First-principles data

Ba2CaZn2 (I4/mmm) by DFT (r2SCAN) => ΔHf -0.15 eV atom⁻¹
cubic nitrogen tetroxide (Im-3) by derived from HSE06, and from the study of self-trapping (r2SCAN+rVV10, with the carrier's self-interaction removed), with any spin-orbit correction => computed conduction band minimum relative to the small hole polaron level, with any spin-orbit correction to Eg 2.61 eV